rev-vdW-DF2 predicts that CHOH on Ru(101̄5) has a q_Bader(ads) of -0.25 e, a Δφ on adsorption at 1.35 nm² per adsorbate of 0.09 eV and a highest harmonic vibrational frequency of the adsorbate of 3354 cm^-1.
rev-vdW-DF2 predicts that Mo((CH3)3CN)(N(CH3)2)2 adsorbed on Mo(110) precovered with 9.1 O per nm² (surface cell area 1.75 nm²) has a q_Bader(ads) of -0.31 e, an adsorption-induced work function change of -1.24 eV and a highest harmonic vibrational frequency of the adsorbate of 3059 cm^-1.
rev-vdW-DF2 predicts that HfBr₂ adsorbed on the Hf/N-terminated HfN(100) surface has a q_Bader(ads) of -0.34 e, a Δφ on adsorption at 1.03 nm² per adsorbate of 0.52 eV and a highest harmonic vibrational frequency of the adsorbate of 212 cm^-1.
r2SCAN+rVV10 gives SiH2(NMe2)2 adsorbed on bare CoSi2(111), ending in a Si-Co-Si trilayer (adsorbed without dissociation, 0.91/nm²) (remark: partly dissociated, with a bond stretched by over 18%) a total Bader charge summed over the adsorbate atoms, net of nuclear charge of -0.84 e and a work function change upon adsorption of -1.29 eV.
r2SCAN+rVV10 predicts that SiH₃/α-quartz SiO₂(0001), geminal silanol density 9.7 nm⁻² (adsorbed without dissociation, 0.70/nm²) has a total Bader charge summed over the adsorbate atoms, net of nuclear charge of 0.02 e, an E_vac(after adsorption) − E_vac(before adsorption) of -0.04 eV and a magnitude of the net Hirshfeld spin moment on the adsorbate of 0.97 μ_B.
rev-vdW-DF2 predicts that the adsorbate cyclo[CH(Si)CHCHCHCH] on a Ti₅Si₃(0001) slab with Si and Ti both in the terminating layer (remark: the program warned about an electronic state; some starts fell apart, so it may be short-lived) has a q_Bader(ads) of -1.07 e, a Δφ on adsorption at 1.44 nm² per adsorbate of -0.40 eV and a highest harmonic vibrational frequency of the adsorbate of 3101 cm^-1.
rev-vdW-DF2 predicts that COH adsorbed on the Ni/Si-terminated NiSi(111) surface has a q_Bader(ads) of -1.42 e, a Δφ on adsorption at 1.16 nm² per adsorbate of -0.08 eV and a highest harmonic vibrational frequency of the adsorbate of 3562 cm^-1.
r2SCAN+rVV10 gives Hf(OiPr)4 adsorbed on Si(100)-(2×1), with one OH and one H on each dimer, and every OH on the same side of the row (coverage 0.42 per nm², intact) a total Bader charge summed over the adsorbate atoms, net of nuclear charge of 0.02 e and an E_vac(after adsorption) − E_vac(before adsorption) of -0.20 eV.